## Ga$_2$SeS (C2/m)
r2SCAN+D3(BJ) results
atomic volume: 23 Å³/atom